elementary reaction cyclo[CH(SiI2)CHCHCHCH]_ads → cyclo[CH(SiI)CHCHCHCH]_ads + I_ads over Si/Ti-terminated C54-type TiSi2(131) (axis setting a < b < c) / harmonic transition-state theory on RPBE//rev-vdW-DF2 / 200 °C forward rate constant, log10(k/s⁻¹): 9.0 / 300 °C forward rate constant, log10(k/s⁻¹): 9.5 / 400 °C forward rate constant, log10(k/s⁻¹): 9.9 / log10 of the reverse reaction rate per site in s⁻¹ at unit coverages and 300 °C: 3.6
a-In–Ga–Zn–O with cation ratio In:Ga:Zn = 1:1:4, O atom (bonded to 2 Ga and 1 Zn; 2.83 Å from the defect) at an O vacancy holding two H (charge +2; as one H on metal and a hydroxyl; the missing O was bonded to 1 In, 1 Ga and 2 Zn; nearest metals Ga at 1.9 Å, Zn at 2.0 Å, In at 2.6 Å, Ga at 3.3 Å and Zn at 3.5 Å) / DFT-r2SCAN (remark: not checked against measurements; a learned potential made the glass; the structure isn't a minimum in HSE06; without the cell's charged background, about 0.2 eV higher per unit of positive charge; with the core hole its sign may differ) / initial-state ΔBE(O 1s) vs. the O mean in the defect-free film: 0.00 eV / initial-state O 1s core-level binding energy shift relative to the same atom in the defect-free structure: 0.18 eV
the gas-phase ligand exchange WH2(O)F2 + BH3 → WH3(O)F + BH2F / CCSD(T)//ωB97X-D3(BJ) (remark: not checked against measurements; its basis overbinds saddles with such heavy atoms, so the barrier is probably too low) / enthalpy of the singlet transition state for step 2 of 2 relative to the separated reactants at 298 K: -95.4 kJ mol⁻¹
rutile SnO2, clean (110) surface, ordered monolayer of the thiol C11H24S (R-SH → RS* + H*, R = undecyl, H* on a surface anion), Γ = 3.11 molecules nm⁻², 2/cell / BEEF-vdW on rev-vdW-DF2 geometries (remark: not checked against measurements; sensitive to the slab's thickness) / monolayer formation energy per molecule from the uncoated substrate and the vapor (negative values favorable): -2.02 eV
amorphous oxide of In and Zn in the atomic ratio 2:1, O atom (bonded to 4 In; 3.05 Å from the defect) at interstitial H (charge +1; as a hydroxyl; nearest metals Zn at 2.4 Å, In at 2.6 Å, In at 2.8 Å, In at 2.9 Å and In at 3.0 Å) / DFT-r2SCAN (remark: not checked against measurements; a learned potential made the glass; the structure isn't a minimum in HSE06; without the cell's charged background, about 0.2 eV higher per unit of positive charge; with the core hole its sign may differ) / initial-state ΔBE(O 1s) vs. the O mean in the defect-free film: -0.35 eV / initial-state O 1s core-level binding energy shift relative to the same atom in the defect-free structure: -0.11 eV
gallium nitride (GaN), pair made of an arsenic substitutional on nitrogen and a boron substitutional on gallium, charge +4, C1 symmetry, local vibrational mode: the 3rd highest of 5 found about its light atoms, mostly of atoms other than the defect's B / DFT-r2SCAN (remark: further local modes may be missing; may lie within the host's longitudinal optical band) / Δω_harm (¹¹B→¹⁰B at defect B): 2.3 cm⁻¹
gas-phase reaction Pd(C5Me5)2 → Pd(C5Me5) + C5Me5 / a collision-limit estimate on ωB97M(2)//PBE0-D3(BJ) (remark: not checked against measurements; far from the other functionals; a ground state's spin is unsure) / log₁₀ of the upper-bound high-pressure-limit rate coefficient in s⁻¹ at 200 °C: -11.9 / log₁₀ of the upper-bound high-pressure-limit rate coefficient in s⁻¹ at 300 °C: -6.1 / log₁₀ of the upper-bound high-pressure-limit rate coefficient in s⁻¹ at 400 °C: -2.1
the gas-phase ligand exchange Mo(CH2CHCH2)Cp(CO)2 + SiH2I2 → MoCpI(CO)2 + SiH2ICH2CHCH2 / PW6B95-D3(BJ)//ωB97X-D3(BJ) (remark: not checked against measurements) / reaction enthalpy ΔH_r (298 K): 66.8 kJ mol⁻¹
C on Si's site near the interface of nitrided SiO2 on the polar faces of 4H-SiC, 0.7 Å into the 4H-SiC from interface 1, the Si face, (0001), of 4H-SiC against nitrided SiO2, at a site bonded to 3 C + 1 N / DFT-r2SCAN (remark: one site in one model; shallow levels aren't counted) / q(E_F = E_VBM), 4H-SiC: 1 e / q at E_F = E_CBM (4H-SiC): -1 e
lithium and hafnium co-doped GaN, hexagonal BN-like polymorph with planarity enforced, 4.17% and 8.33% of cation sites respectively, σ = 0, single SQS configuration, Ga42Hf4Li2N48 / HSE06 on r2SCAN+rVV10 geometries (remark: not checked against measurements) / VBM relative to wurtzite, aligned at the anions: 0.29 eV / ΔE_c relative to wurtzite (anion-aligned): -0.03 eV
In2O3 with an amorphous structure, In atom (neighbours O at 2.11, 2.15, 2.16, 2.17, 2.18 and 2.32 Å; nearest metal In at 2.95 Å; 2.38 Å from the defect) at interstitial H (charge +1; as a hydroxyl; nearest metals In at 2.4 Å, In at 2.7 Å, In at 2.7 Å, In at 2.8 Å and In at 2.8 Å) / HSE06 ΔSCF on r2SCAN geometries (remark: not checked against measurements; a learned potential made the glass; without the cell's charged background, about 0.2 eV higher per unit of positive charge) / In 3d chemical shift in binding energy, referenced to the average of all In sites in the defect-free film: -0.10 eV
Ru(cymene)(chd) adsorbed on Ru(10-15) precovered with 0.6 cymene per nm², 1.69 nm² cell, chd: 1,3-cyclohexadiene, cymene: p-cymene / RPBE//rev-vdW-DF2 (remark: the same calculation in rev-vdW-DF2 missed its lab check on clean surfaces; an adsorbate's ring lies on the surface, and has nearly left its metal; it may split as it lands; the search may have missed a lower arrangement of the layer) / adsorption energy ΔE_ads (exothermic negative): -0.91 eV / change in E_ads with respect to the pristine surface (positive = less strongly bound): 1.14 eV
4H-silicon carbide, pair made of a boron substitutional on silicon and a scandium substitutional on silicon, 4H, charge state -1, S = 1/2, hexagonal and quasi-cubic Si sites, approximately Cs symmetry / PBEsol on HSE06 geometries / net unpaired spin on all boron atoms combined: 0.01 electrons / net unpaired spin on all carbon atoms combined: 0.83 electrons / net unpaired spin on all scandium atoms combined: 0.11 electrons / net unpaired spin on all silicon atoms combined: 0.06 electrons
substitutional Mn on the Si sublattice at the Σ3 (112)[1-10] symmetric tilt boundary in fluorite CoSi2, with 0.96 solute atoms per square nanometre / DFT-PBEsol / Mn impurity moment: 2.63 Bohr magnetons
Ti-doped antipolar orthorhombic Pbca HfO2 with 12.5% of the cation sites occupied by Ti, epitaxially strained to the (111) plane of the polar phase at +2% biaxial strain, in its own lowest-energy orientation, single Hf28Ti4O64 SQS / DFT (LDA) (remark: not checked against measurements) / short lattice constant of the pseudocubic cell: 4.959 Å / median of the three pseudocubic lattice parameters: 5.007 Å / long-axis lattice parameter of the pseudocubic cell: 5.191 Å
a 3-atom Zn cluster on monolayer MoSe2, unreacted with the surface / r2SCAN+rVV10 (remark: this method missed its lab check; the heaped form may be barely stable, or a saddle) / E(heaped or upright) − E(flat-lying): 0.74 eV